DFT results

| Compound | System | Theory | Remark | Result |
|---|---|---|---|---|
| amorphous Ga-Zn oxide (Ga:Zn = 1:1) | Zn atom (neighbours O at 1.94, 1.97, 1.97 and 2.04 Å; nearest metal Zn at 2.97 Å; 2.79 Å from the defect) at interstitial H (charge 0; as H on metal; nearest metals Zn at 1.8 Å, Zn at 1.9 Å, Zn at 2.2 Å, Zn at 2.6 Å and Zn at 2.8 Å) | DFT-r2SCAN | a learned potential made the glass; the structure isn't a minimum in HSE06; this form is never the stable one in HSE06 | spin-up minus spin-down s-electron count in the atomic PAW sphere -0.001 electrons; l = 1 projected spin population in the atom's PAW augmentation sphere -0.001 electrons; local d spin magnetization in the PAW sphere 0.002 electrons |
| amorphous InGaZnO4 quenched at 3 K/ps | Zn atom (neighbours O at 1.93, 1.98, 2.09 and 2.17 Å; nearest metal In at 3.07 Å; 3.97 Å from the defect) at an O vacancy (charge +1; the missing O was bonded to 2 In, 1 Ga and 1 Zn; nearest metals Zn at 1.8 Å, In at 2.0 Å, Ga at 2.1 Å, In at 3.1 Å and Ga at 3.6 Å) | LAK on r²SCAN geometries | a learned potential made the glass; it may ionize in a larger cell; this form is never the stable one in HSE06 | spin-up minus spin-down s-electron count in the atomic PAW sphere 0.006 electrons; l = 1 projected spin population in the atom's PAW augmentation sphere 0.003 electrons; local d spin magnetization in the PAW sphere 0.000 electrons |
| amorphous oxide of In and Ga in the atomic ratio 1:5 | Ga atom (neighbours O at 1.89, 1.91, 1.93, 1.93 and 2.01 Å; nearest metal Ga at 2.87 Å; 3.29 Å from the defect) at an O vacancy holding one H (charge 0; as H on metal; the missing O was bonded to 3 Ga; nearest metals Ga at 1.8 Å, Ga at 1.9 Å, Ga at 2.2 Å, Ga at 3.3 Å and In at 3.9 Å) | LAK on r²SCAN geometries | a learned potential made the glass; the structure isn't a minimum in HSE06; this form is never the stable one in HSE06 | spin-up minus spin-down s-electron count in the atomic PAW sphere 0.007 electrons; l = 1 projected spin population in the atom's PAW augmentation sphere 0.006 electrons; local d spin magnetization in the PAW sphere 0.001 electrons |
| amorphous 1:3:6 indium-gallium-zinc oxide | Ga atom (neighbours O at 1.83, 1.83 and 1.85 Å; H at 1.69 Å; nearest metal Zn at 3.02 Å; 1.69 Å from the defect) at an O vacancy holding one H (charge 0; as H on metal; the missing O was bonded to 1 Ga and 3 Zn; nearest metals Zn at 1.8 Å, Ga at 1.9 Å, Zn at 2.2 Å, Zn at 2.7 Å and Zn at 3.5 Å) | DFT-r2SCAN | a learned potential made the glass; it may ionize in a larger cell; this form is never the stable one in HSE06 | spin-up minus spin-down s-electron count in the atomic PAW sphere 0.015 electrons; l = 1 projected spin population in the atom's PAW augmentation sphere 0.025 electrons; local d spin magnetization in the PAW sphere 0.005 electrons |
| amorphous oxide of In and Zn in the atomic ratio 1:3 | Zn atom (neighbours O at 1.93, 1.93, 2.00 and 2.00 Å; nearest metal Zn at 2.82 Å; 2.71 Å from the defect) at an O vacancy holding two H (charge +1; as two H on metals; the missing O was bonded to 4 Zn; nearest metals Zn at 1.7 Å, Zn at 2.0 Å, Zn at 2.5 Å, Zn at 3.2 Å and Zn at 3.5 Å) | HSE06 on r²SCAN geometries | a learned potential made the glass; the structure isn't a minimum in HSE06; this form is never the stable one in HSE06 | spin-up minus spin-down s-electron count in the atomic PAW sphere -0.002 electrons; l = 1 projected spin population in the atom's PAW augmentation sphere -0.003 electrons; local d spin magnetization in the PAW sphere 0.003 electrons |
| amorphous oxide of Ga and Zn in the atomic ratio 5:1 | Ga atom (neighbours O at 1.88, 1.89, 1.90 and 2.10 Å; nearest metal Ga at 2.74 Å; 1.93 Å from the defect) with the most spin in its sphere at an O vacancy (charge +1; the missing O was bonded to 3 Ga and 1 Zn; nearest metals Ga at 1.6 Å, Ga at 1.9 Å, Zn at 2.6 Å, Ga at 2.8 Å and Ga at 3.6 Å) | LAK on r²SCAN geometries | a learned potential made the glass; this form is never the stable one in HSE06 | spin-up minus spin-down s-electron count in the atomic PAW sphere 0.054 electrons; l = 1 projected spin population in the atom's PAW augmentation sphere 0.078 electrons; local d spin magnetization in the PAW sphere 0.014 electrons |
| amorphous 1:1:2 indium-gallium-zinc oxide | H atom (neighbours Zn at 1.65 Å (which has 3 O), Zn at 2.11 Å (4 O); nearest O at 2.37 and 2.55 Å) with the most spin in its sphere at interstitial H (charge 0; as H on metal; nearest metals Zn at 1.6 Å, Zn at 2.1 Å, Zn at 2.8 Å, Zn at 3.2 Å and In at 3.3 Å) | DFT-r2SCAN | a learned potential made the glass; the structure isn't a minimum in HSE06; this form is never the stable one in HSE06 | spin-up minus spin-down s-electron count in the atomic PAW sphere 0.187 electrons |
| amorphous 3:1:1 indium-gallium-zinc oxide | O atom (neighbours In at 2.07 Å (which has 4 O), In at 2.22 Å (5 O), In at 2.25 Å (6 O), In at 2.35 Å (6 O); 2.72 Å from the defect) at an O vacancy (charge +1; the missing O was bonded to 3 In; nearest metals In at 2.1 Å, In at 2.1 Å, In at 2.1 Å, Ga at 3.5 Å and In at 3.8 Å) | DFT-r2SCAN | a learned potential made the glass; this form is never the stable one in HSE06 | spin-up minus spin-down s-electron count in the atomic PAW sphere 0.007 electrons; l = 1 projected spin population in the atom's PAW augmentation sphere 0.074 electrons |
| amorphous oxide of Ga and Zn in the atomic ratio 1:2 | Zn atom (neighbours O at 1.90, 1.95, 2.02 and 2.08 Å; nearest metal Zn at 2.99 Å; 4.97 Å from the defect) at an O vacancy (charge +1; the missing O was bonded to 2 Ga and 2 Zn; nearest metals Ga at 1.7 Å, Zn at 2.4 Å, Zn at 2.7 Å, Ga at 2.9 Å and Zn at 3.3 Å) | DFT-r2SCAN | a learned potential made the glass; it may ionize in a larger cell; this form is never the stable one in HSE06 | spin-up minus spin-down s-electron count in the atomic PAW sphere 0.001 electrons; l = 1 projected spin population in the atom's PAW augmentation sphere 0.001 electrons; local d spin magnetization in the PAW sphere 0.001 electrons |
| amorphous 1:4:1 indium-gallium-zinc oxide | In atom (neighbours O at 2.11, 2.11, 2.17, 2.19, 2.26 and 2.57 Å; nearest metal Ga at 3.29 Å; 5.13 Å from the defect) at an O vacancy (charge +1; the missing O was bonded to 1 Ga and 2 Zn; nearest metals Ga at 1.8 Å, Zn at 2.0 Å, Zn at 2.3 Å, Ga at 3.2 Å and Ga at 3.5 Å) | DFT-r2SCAN | a learned potential made the glass; this form is never the stable one in HSE06 | spin-up minus spin-down s-electron count in the atomic PAW sphere 0.003 electrons; l = 1 projected spin population in the atom's PAW augmentation sphere 0.002 electrons; local d spin magnetization in the PAW sphere 0.000 electrons |
| amorphous Ga-Zn oxide (Ga:Zn = 2:1) | O atom (neighbours Ga at 1.86 Å (which has 3 O), Ga at 1.87 Å (4 O), Ga at 2.06 Å (5 O); 2.69 Å from the defect) at an O vacancy holding one H (charge 0; as H on metal; the missing O was bonded to 2 Ga and 1 Zn; nearest metals Ga at 1.6 Å, Ga at 1.8 Å, Zn at 2.1 Å, Ga at 3.2 Å and Ga at 3.3 Å) | DFT-r2SCAN | a learned potential made the glass; this form is never the stable one in HSE06 | spin-up minus spin-down s-electron count in the atomic PAW sphere 0.006 electrons; l = 1 projected spin population in the atom's PAW augmentation sphere 0.068 electrons |
| amorphous 5:1:6 indium-gallium-zinc oxide | In atom (neighbours O at 2.09, 2.13, 2.19, 2.29, 2.45 and 2.54 Å; nearest metal Zn at 2.98 Å; 5.24 Å from the defect) at an O vacancy (charge +1; the missing O was bonded to 1 In and 3 Zn; nearest metals In at 2.0 Å, Zn at 2.4 Å, Zn at 2.5 Å, Zn at 2.7 Å and Zn at 3.7 Å) | LAK on r²SCAN geometries | a learned potential made the glass; this form is never the stable one in HSE06 | spin-up minus spin-down s-electron count in the atomic PAW sphere 0.001 electrons; l = 1 projected spin population in the atom's PAW augmentation sphere 0.001 electrons; local d spin magnetization in the PAW sphere 0.000 electrons |
| amorphous oxide of In and Ga in the atomic ratio 1:1 | O atom (neighbours Ga at 1.95 Å (which has 5 O), Ga at 1.96 Å (5 O), In at 2.11 Å (5 O); H at 2.26 Å; 2.26 Å from the defect) at interstitial H (charge 0; as H on metal; nearest metals In at 1.9 Å, Ga at 2.3 Å, In at 2.5 Å, Ga at 2.9 Å and In at 3.1 Å) | HSE06 on r²SCAN geometries | a learned potential made the glass; the structure isn't a minimum in HSE06; this form is never the stable one in HSE06 | spin-up minus spin-down s-electron count in the atomic PAW sphere 0.007 electrons; l = 1 projected spin population in the atom's PAW augmentation sphere 0.183 electrons |
| amorphous 1:2:1 indium-gallium-zinc oxide | O atom (neighbours Ga at 1.84 Å (which has 3 O), Zn at 2.11 Å (5 O), In at 2.17 Å (5 O), In at 2.35 Å (5 O); 2.35 Å from the defect) at an O vacancy (charge +1; the missing O was bonded to 1 In, 2 Ga and 1 Zn; nearest metals Ga at 1.9 Å, Zn at 2.0 Å, In at 2.3 Å, Ga at 2.5 Å and Ga at 3.1 Å) | DFT-r2SCAN | a learned potential made the glass; this form is never the stable one in HSE06 | spin-up minus spin-down s-electron count in the atomic PAW sphere 0.007 electrons; l = 1 projected spin population in the atom's PAW augmentation sphere 0.072 electrons |
| amorphous Ga2O3 | O atom (neighbours Ga at 1.80 Å (which has 4 O), Ga at 1.87 Å (3 O), Ga at 2.23 Å (5 O); 2.91 Å from the defect) at an O vacancy (charge +1; the missing O was bonded to 3 Ga; nearest metals Ga at 1.9 Å, Ga at 2.2 Å, Ga at 2.3 Å, Ga at 3.3 Å and Ga at 3.4 Å) | DFT-r2SCAN | a learned potential made the glass; this form is never the stable one in HSE06 | spin-up minus spin-down s-electron count in the atomic PAW sphere 0.006 electrons; l = 1 projected spin population in the atom's PAW augmentation sphere 0.086 electrons |